Simulation summary

[RPBE//rev-vdW-DF2] C adlayer on γ-TiAl (110), Al termination, supercell area of 1.37 nm² (remark: not checked against measurements; the surface itself rearranges; lies above a mixture of thinner and denser layers in rev-vdW-DF2): mean formation energy per adsorbate at 4.4 per nm², against CH4(g) and H2(g) = 1.81 eV, mean formation energy per adsorbate at 6.6 per nm², against CH4(g) and H2(g) = 1.83 eV
[r²SCAN+rVV10//rev-vdW-DF2] layer of adsorbed P atoms on Mo/Si-terminated tetragonal MoSi2(110), supercell area of 1.25 nm² (remark: not checked against measurements): mean formation energy per adsorbate at 0.8 per nm², against PH3(g) and H2(g) = -1.82 eV, mean formation energy per adsorbate at 2.4 per nm², against PH3(g) and H2(g) = -1.65 eV, mean formation energy per adsorbate at 5.6 per nm², against PH3(g) and H2(g) = -1.32 eV, mean formation energy per adsorbate at 8.0 per nm², against PH3(g) and H2(g) = -1.00 eV, mean formation energy per adsorbate at 11.2 per nm², against PH3(g) and H2(g) = -0.78 eV, mean formation energy per adsorbate at 13.6 per nm², against PH3(g) and H2(g) = -0.59 eV
[rev-vdW-DF2] CH3O adsorbed on Al/Ni-terminated NiAl(110), supercell area of 0.94 nm² (remark: not checked against measurements; the surface itself rearranges; at best metastable in rev-vdW-DF2; may be far too high, as forms that rebuild the surface were set aside): mean formation energy per adsorbate at 12.8 per nm², referenced to CH4(g), H2O(g) and H2(g) = 0.75 eV
[RPBE//rev-vdW-DF2] CHC adsorbate layer on Si-terminated PtSi(011), indexed with b < a < c, supercell area of 1.58 nm² (remark: not checked against measurements): mean formation energy per adsorbate at 0.6 per nm², against CH4(g) and H2(g) = 3.81 eV, mean formation energy per adsorbate at 2.5 per nm², against CH4(g) and H2(g) = 3.82 eV, mean formation energy per adsorbate at 5.1 per nm², against CH4(g) and H2(g) = 3.84 eV, mean formation energy per adsorbate at 6.3 per nm², against CH4(g) and H2(g) = 4.15 eV
[optB88-vdW//rev-vdW-DF2] CH3C adlayer on the Cu(111) surface, supercell area of 0.9 nm²: mean formation energy per adsorbate at 7.8 per nm², against CH4(g) and H2(g) = 2.99 eV, mean formation energy per adsorbate at 8.9 per nm², against CH4(g) and H2(g) = 3.07 eV
[RPBE//rev-vdW-DF2] Cl/IrAl(110) adlayer system with atomic Cl on the mixed Al/Ir termination, supercell area of 1.02 nm² (remark: not checked against measurements; lies above a mixture of thinner and denser layers in rev-vdW-DF2): mean reaction energy per adsorbate for forming the adlayer from Cl2(g), at 10.8 nm⁻² = -0.96 eV
[rev-vdW-DF2] NH adlayer on the Mo(321) surface, supercell area of 1.11 nm² (remark: the surface itself rearranges; a forced packing, past saturation): mean formation energy per adsorbate at 21.6 per nm², against NH3(g) and H2(g) = 0.03 eV
[rev-vdW-DF2] CH3O adlayer on the Rh(211) surface, supercell area of 1.07 nm²: mean formation energy per adsorbate at 0.9 per nm², referenced to CH4(g), H2O(g) and H2(g) = 0.40 eV, mean formation energy per adsorbate at 3.7 per nm², referenced to CH4(g), H2O(g) and H2(g) = 0.53 eV, mean formation energy per adsorbate at 5.6 per nm², referenced to CH4(g), H2O(g) and H2(g) = 0.70 eV, mean formation energy per adsorbate at 7.5 per nm², referenced to CH4(g), H2O(g) and H2(g) = 0.82 eV, mean formation energy per adsorbate at 8.4 per nm², referenced to CH4(g), H2O(g) and H2(g) = 0.90 eV, mean formation energy per adsorbate at 9.4 per nm², referenced to CH4(g), H2O(g) and H2(g) = 1.00 eV
[RPBE//rev-vdW-DF2] an adlayer of NH on Si-terminated IrSi(011) (axes b < a < c), 1.57 nm² cell (remark: not checked against measurements; the surface itself rearranges): mean formation energy per adsorbate at 10.2 per nm², against NH3(g) and H2(g) = 0.74 eV
[RPBE//rev-vdW-DF2] NH2 adlayer on the Pt(111) surface, supercell area of 1.29 nm² (remark: the surface itself rearranges): mean formation energy per adsorbate at 7.8 per nm², against NH3(g) and H2(g) = 0.78 eV
[RPBE//rev-vdW-DF2] an adlayer of atomic F on Si/Ti-terminated Ti5Si3(0001), 1.44 nm² cell (remark: not checked against measurements; the surface itself rearranges; lies above a mixture of thinner and denser layers in rev-vdW-DF2; its magnetic state may differ from rev-vdW-DF2's; the program warned about an electronic state): mean reaction energy per adsorbate for forming the adlayer from F2(g), at 12.5 nm⁻² = -3.63 eV
[optB88-vdW//rev-vdW-DF2] F/CoAl(110) adlayer system with atomic F on the mixed Al/Co termination, supercell area of 0.91 nm² (remark: not checked against measurements; lies above a mixture of thinner and denser layers in rev-vdW-DF2): mean reaction energy per adsorbate for forming the adlayer from F2(g), at 6.6 nm⁻² = -3.78 eV
[optB88-vdW//rev-vdW-DF2] NH2/RuSi(110), CsCl-type, Ru/Si-terminated surface, supercell area of 0.97 nm² (remark: not checked against measurements; the surface itself rearranges): mean formation energy per adsorbate at 16.5 per nm², against NH3(g) and H2(g) = 0.47 eV
[r²SCAN+rVV10//rev-vdW-DF2] I/NbSi2(10-12) adlayer system with atomic I on the Si termination, supercell area of 1.53 nm² (remark: not checked against measurements; the surface itself rearranges; at best metastable in rev-vdW-DF2): mean reaction energy per adsorbate for forming the adlayer from I2(g), at 8.5 nm⁻² = -1.15 eV
[rev-vdW-DF2] N/TaSi2(10-12) adlayer system with atomic N on the Si termination, supercell area of 1.53 nm² (remark: not checked against measurements; the surface itself rearranges; may be far too high, as forms that rebuild the surface were set aside): mean reaction energy per adsorbate for forming the adlayer from N2(g), at 16.4 nm⁻² = -0.75 eV
[rev-vdW-DF2] layer of OH adsorbed on the silicon-terminated (210) face of HfSi (indexed with b < c < a), supercell area of 1.07 nm² (remark: not checked against measurements): mean formation energy per adsorbate at 0.9 per nm², against H2O(g) and H2(g) = -1.27 eV, mean formation energy per adsorbate at 3.7 per nm², against H2O(g) and H2(g) = -1.25 eV, mean formation energy per adsorbate at 7.5 per nm², against H2O(g) and H2(g) = -1.12 eV, mean formation energy per adsorbate at 9.4 per nm², against H2O(g) and H2(g) = -1.04 eV